{"formula": "tetragonal PtCu3", "sg": "I4/mmm", "case": "lithium dopant on a copper site (Li_Cu) (site 2 of 2), 1 out of 24", "xc": "r2SCAN+SOC", "N(E) within ~0.4 eV of E_F [states/eV per atom]": 0.374}
{"formula": "orthorhombic LaGe5", "sg": "Immm", "case": "aluminum dopant on a germanium site (Al_Ge) (10-fold site), 1 out of 20", "xc": "HSE06", "N(E) within ~0.4 eV of E_F [states/eV per atom]": 0.346}
{"formula": "tetragonal ZnGa3Al12", "sg": "P4/mmm", "xc": "mBEEF", "N(E) within ~0.4 eV of E_F [states/eV per atom]": 0.356}
{"formula": "tetragonal MnAg3Se4", "sg": "I-42m", "case": "iron dopant on a manganese site (Fe_Mn), 1 out of 4", "xc": "r2SCAN+rVV10", "N(E) within ~0.4 eV of E_F [states/eV per atom]": 0.576, "degree of spin polarisation around E_F [%]": 41.37, "total spin magnetic moment of the cell [μ_B]": 9.494, "maximum local spin moment [μ_B]": 3.492}